Calculated properties

We ran r2SCAN0 on O48PdSi22Sn (C2/m, No. 12) and found that its volume is 7.9 Å^3/atom.
When Eu3GaO (I4/mcm, No. 140) is calculated with r2SCAN, the magnetic moment is 0.00 μB/atom.
When MgPbSe2 (R-3m, No. 166) is calculated with r2SCAN+rVV10, the ΔEf is -1.02 eV atom⁻¹.
When CrFeLi2O4 (C2/m, No. 12) is calculated with HSE06, the ΔEf is -2.12 eV atom⁻¹.
We ran r2SCAN on MgO2Zn (Pmmn, No. 59) and found that its conduction-band density of states effective mass is 0.30 m_0, its density of states effective mass of holes mdh is 5.50 m_0, its minimum energy separation to the next conduction band for states near the CBM is 3.41 eV, its minimum directional electron effective mass is 0.30 m_0, its electron effective mass in the heaviest direction is 0.31 m_0 and its energy separation between the CBM and the opposite-spin conduction band edge is 0.00 eV.
When N6OZr6 (P3m1, No. 156) is calculated with r2SCAN, the ΔEf is -2.05 eV atom⁻¹.
We ran r2SCAN on BaTcO3 (Pm-3m) and found that its computed VBM–CBM gap is 1.46 eV.
We ran HSE06 on B6LiSi (R-3m, No. 166) and found that its computed minimum direct band gap is 2.97 eV.
When BaBi4NiO36PbSi12Ti (P3, No. 143) is calculated with HSE06, the computed minimum direct band gap is 2.55 eV.
When N14O6Si17 (P2_1, No. 4) (compare: mixture) is calculated with LDA, the V0 (LDA) is 12.38 Å^3/atom and the LDA formation energy is -1.700 eV atom⁻¹.
When Ac2LiNaO2Te2 (P4/nmm, No. 129) is calculated with r2SCAN+rVV10, the calculated density is 6.64 g/cm^3, the energy above the lowest-energy combination of other phases is 21 meV per atom and the crystal binding energy relative to isolated atoms is 5.14 eV atom⁻¹.
We ran r2SCAN on LaTi3NbN5 (Pmmn) and found that its volume is 11.4 Å^3/atom.
We ran HSE06 on BaSb2Te4 (Pnma) and found that its computed VBM–CBM gap is 0.60 eV.
We ran HSE06+D3 on AsCs4S3Ta (P1, No. 1) and found that its ΔEf is -1.18 eV atom⁻¹.
When ScGaB (P-6m2) is calculated with r2SCAN, the volume is 15.1 Å^3/atom.
When Ca2Ta3N6 (C2/m) is calculated with r2SCAN, the magnetic moment is 0.00 μB/atom.
We ran r2SCAN on Ta2TiTl (P4/nmm, No. 129) and found that its magnetic moment is 0.00 μB/atom.
When Ca12H4O20Si3 (P-4, No. 81) is calculated with PBEsol, the hydrogenic donor binding energy is 35.61 meV, the aB* of a hydrogen-like donor is 11.8 Å and the ε_static (point-charge screening) is 17.3.
We ran r2SCAN on HfO8Sr6 (Fm-3m, No. 225) and found that its volume is 17.3 Å^3/atom.
When CuGa2Mg(103) (P4/mmm, No. 123) is calculated with r2SCAN, the specific surface energy is 0.70 J/m2.
When Cl2CsTbTe(100) (P4/mbm, No. 127) is calculated with band alignment (HSE06, as a correction to r2SCAN+rVV10) (remark: 4f levels left out), the lowest barrier to carrier injection from silicon with the HSE06 hybrid functional is 0.06 eV, the HSE06 hole injection barrier from silicon at the most stable surface is 0.06 eV and the HSE06 conduction band offset at the most stable surface relative to Si is 1.18 eV.
We ran r2SCAN+rVV10 on CsSe18Sn9 (P-3m1, No. 164) and found that its magnetic moment is 0.00 μB/atom.
We ran r2SCAN on K3S15Sc7Zr3(152) (Cm, No. 8) and found that its specific surface energy is 0.51 J/m2.
We ran r2SCAN on a dilute Cu solute in RuOs (Pmma) and found that its ΔH_sol(Cu) is 1.08 eV, its copper solution energy E_sol at saturation is 1.08 eV, its relaxation volume of the Cu solute is -1.4 Å³ and its ΔH_sol(saturation) − ΔH_sol(elemental reference) is 0.00 eV.
When L10 CoPt (P4/mmm, No. 123) is calculated with r2SCAN, the spin polarization P of the electric current (P < 0 for minority spin) is 37 %, the lowest plasma frequency ωp along any direction is 6.38 eV, the free-carrier plasma frequency along the direction where it is highest is 7.26 eV, the resistivity × mean free path (ρλ) is 7.3 10⁻¹⁶ Ω m², the ρλ along the best axis is 6.7 10⁻¹⁶ Ω m² and the ρλ figure of merit along the least favorable axis is 9.1 10⁻¹⁶ Ω m².
We ran r2SCAN on Fe4Lu3Si8Tb (Pm, No. 6) and found that its energy above the lowest-energy combination of other phases is 23 meV per atom and its DOS(EF) is 0.45 per eV per atom.
When BaCl2Ga2Ge2Mg3O10 (P-1, No. 2) is calculated with r2SCAN, the high-frequency dielectric constant ε∞ (r2SCAN) is 3.10.
When the (13-1) surface of In31Bi29O (Cm) is calculated with r2SCAN+rVV10, the specific surface energy is 0.51 J/m2.
When HgNb2Zn5 (P4/mmm, No. 123) is calculated with r2SCAN+rVV10, the ΔEf is -0.11 eV atom⁻¹.
When Bi3Pd (P-3m1, No. 164) is calculated with r2SCAN, the ΔEf is -0.12 eV atom⁻¹.
When AuKLi (P4/nmm, No. 129) is calculated with PBEsol, the volume is 26.4 Å^3/atom.
We ran r2SCAN on Ba2Hf3Nb4O15Sr2 (P2_1/c, No. 14) and found that its volume is 13.7 Å^3/atom.